Calculated properties

Calculations on a surface As atom (bonded to In, and to 2 O of the adsorbate; 0.5 Å above the adsorbate-free surface's top heavy atom) beside reacted O3 (split into O2 (on As and Ga) and O (on As and Ga)) on bare In0.5Ga0.5As(110) (coverage 0.69 per nm²) with HSE06 ΔSCF on r2SCAN+rVV10 geometries (remark: its lab check passed, but had no case like this; the alloy is an ordered stand-in; its calibration, in a metal, may not carry over; other products may be lower) yield an As 3d5/2 core ionization energy (relative to the vacuum level of the surface with no adsorbate, calibrated using one experimental peak) of 47.53 eV.

With HSE06 ΔSCF on r2SCAN+rVV10 geometries, we obtain for an As atom (bonded to 3 H, and to Ge of the surface) of intact adsorbed AsH3 on p(2×2) asymmetric-dimer reconstruction of clean Ge(100) (at a coverage of 0.78/nm²) (remark: its lab check passed, but had no case like this; its calibration, in a metal, may not carry over; at best metastable, as a reacted form is lower) an As 3d5/2 core ionization energy (relative to the vacuum level of the surface with no adsorbate, calibrated using one experimental peak) of 48.27 eV.